B1 cadmium selenide by DFT (PBEsol) → a 5.621 Å, theoretical density 7.160 g/cm^3, ⟨d_NN⟩ 2.810 Å, shortest interatomic distance d_min 2.810 Å; vs expt.: CdSe (cadmoselite, wurtzite type, P63mc): density 5.66 g/cm³ (X-ray density)
SnSi2Ge3 (I-4m2) by PET-OMat-S (machine-learned potential) → C44 48.20 GPa
lead sulfide, two-dimensional (2D) nanosheet by HSEsol → calculated band gap 1.9 eV
triclinic Zr2Ti2Si3Ge (P1), Sb_Si defect (site 2 of 3), substitution level 1/12 by DFT (PBEsol) → substitutional energy 1.4 eV
Li2TaNbO6 (R-3), Mo substituting for Ta, 1 in 4 by vdW-DF-C09 (remark: doubtful) → net spin magnetization integrated over the cell 0.333 μ_B, largest on-site spin moment 0.201 μ_B
orthorhombic MgSnGe2O4 (Amm2) by rVV10 → theoretical density 4.402 g/cm^3, ⟨d_NN⟩ 2.040 Å, a 3.980 Å, unit-cell parameter b 7.191 Å, lattice parameter c 9.284 Å, average distance between Sn and its 4 nearest neighbours 2.221 Å
trigonal Ge7C (P-3m1), neutral Ge_i defect, 48-atom supercell by TPSS → average DOS within approximately ±0.4 eV of the Fermi level 0.144 states/eV per atom
tetragonal Hf3C2N(001) surface (I4/mmm), thickness t = 13.7 Å by DFT (PBEsol) → ⟨d_NN⟩ 2.221 Å, film thickness measured between the outermost atomic centers 11.37 Å, shortest interatomic distance d_min 2.141 Å